First-principles data

HSE06 gives ordered Ba0.5Sr0.5FeS3 [Fm-3m] (remark: doubtful) a volume per atom of 21.3 Å³/atom.
LDA (VWN)+SOC gives RbLi2Bi [Fm-3m] (remark: doubtful: the result may owe much to the strain of another method's geometry) a computed E_gap of 0.00 eV.
SCAN gives Cu3Au-type TiIr3 a N(E) within ~0.2 eV of EF of 0.586 states/eV per atom and a mean Fermi velocity ⟨vF⟩ of 5.292 10⁵ m/s.
HSE06 gives Ag2PtF6 [R-3] (remark: doubtful: it relaxed to a cell whose proportions differ from the given one's by over 8%) a computed E_gap of 4.38 eV.
r2SCAN predicts that Ti3WAl4 [C2/m] has a calculated density of 5.762 g cm⁻³, an average distance from each atom to its closest neighbor of 2.755 Å, a unit-cell parameter a of 9.881 Å, a b of 5.541 Å, a lattice parameter c of 4.928 Å and a cell angle beta (conventional cell) of 111.6 °.
HSE06 predicts that TaMo2N [C2/m] (at the lattice parameters of TaV2N) has a N(E) within ~0.2 eV of EF of 0.397 states/eV per atom and a mean Fermi velocity ⟨vF⟩ of 6.610 10⁵ m/s.
EAM (force field) predicts that ZrNiCuAl [P-6m2] has a compression modulus of 106 GPa.
PBEsol+D3 predicts that Na2PbSnCl6 [R3] has a formation energy per atom of -1.59 eV/atom.
PBEsol+U predicts that LiCrO2 [Cmcm] has a magnetization M of 0.00 μB/atom.
HISS predicts that Ca2ZnAl6 [C2/m] has a N(E) within ~0.2 eV of EF of 0.296 states/eV per atom.
PBEsol predicts that hcp Al [P6_3/mmc] (shear strain of +1.2% between the [1-100] and [0001] directions) (remark: without LO-TO splitting) has a top zone-centre optical mode of 319 cm-1.
PBEsol gives Ba2AgCuAl6 [R-3m] a formation energy per atom of -0.15 eV/atom.
r2SCAN+SOC gives Ba2Zn2SiAl [P-6m2] a volume per atom of 28.4 Å³/atom.
GAM predicts that CaAuSb [P6_3mc] (remark: doubtful: this method may have relaxed the cell to another structure than the given one; without LO-TO splitting) has a top zone-centre optical mode of 164 cm-1.
HISS gives NiCuSb2 [P-3m1] a N(E) within ~0.2 eV of EF of 0.246 states/eV per atom and a mean Fermi velocity ⟨vF⟩ of 10.32 10⁵ m/s.
MACE-MPA-0 (machine-learned potential) predicts that LaRh2Zn4 [I4/mmm] has a Voigt–Reuss–Hill shear modulus of 35.57 GPa, an isotropic Young's modulus in the Voigt–Reuss–Hill (VRH) scheme of 95.86 GPa, a C11 of 151.1 GPa, a C12 of 100.3 GPa, a C13 of 60.26 GPa and a C33 of 198.4 GPa.
LDA predicts that KLiZnS2 [I-4m2] has a volume per atom of 18.9 Å³/atom.
PET-OMat-S (machine-learned potential) gives KNiF2Cl2 [P4/mmm] a compression modulus of 41 GPa.
HSE06 predicts that CsOsF6 [R-3m] (on the lattice of FrOsF6) (remark: without LO-TO splitting) has a top zone-centre optical mode of 690 cm-1.
PET-OMat-S (machine-learned potential) gives CdGaAsSe [R3m] (at the lattice parameters of CdInAsSe) (remark: without LO-TO splitting) a top zone-centre optical mode of 192 cm-1.
vdW-DF-C09 predicts that Ba2PdLi [R3m] has a volume per atom of 34.2 Å³/atom.
MS1 gives SnPbTe2 [R-3m] a formation energy per atom of -0.31 eV/atom.
BLYP predicts that YCuNiP2 [I-4m2] has a N(E) within ~0.2 eV of EF of 0.477 states/eV per atom.
r2SCAN gives Ru2CuPtO8 [Immm] a lowest ω_opt(Γ) (< 0 if imaginary) of 62.51 cm-1.